DFT results

rhombohedral CsBiSe$_2$ (space group R3m, No. 160) | HSE06 | calculated band gap: 1.64 eV
rhombohedral RbMn$_2$PuCl$_8$ (space group R32, No. 155) | HSE06 | calculated band gap: 3.35 eV
Ra2SeS (space group R-3m) | HSE06 | calculated band gap: 3.12 eV
Fr2LiMnH6 (space group P-3m1) | HSE06 | calculated band gap: 2.76 eV
tetragonal MgCdSn$_2$P$_4$ (space group I$\bar{4}$, No. 82) | HSE06 | calculated band gap: 1.72 eV
Y7S8 (space group Fm-3m) | r2SCAN | calculated band gap: 0.00 eV
LiCoBO3 (space group P-1) | HSE06 | calculated band gap: 4.96 eV
monoclinic C$_6$H$_8$Be$_2$F$_6$N$_4$ (space group C2/c, No. 15) | r2SCAN+rVV10 | calculated band gap: 3.92 eV